First-principles data

GaN, interstitial titanium atom, charge +1, spin 3/2, about C3v symmetry, nucleus: Ga with 4 N at 1.84 to 2.05 Å and 1 Ti at 2.34 Å, 2.34 Å from the atom with the most spin, mean of 3 alike | DD-PBE0 on HSE06 geometries (remark: the ground state is unsure) | nuclear quadrupole coupling constant (NQCC) of gallium-69: -57.0 MHz | atomic spin population (Voronoi partitioning): 0.060 electrons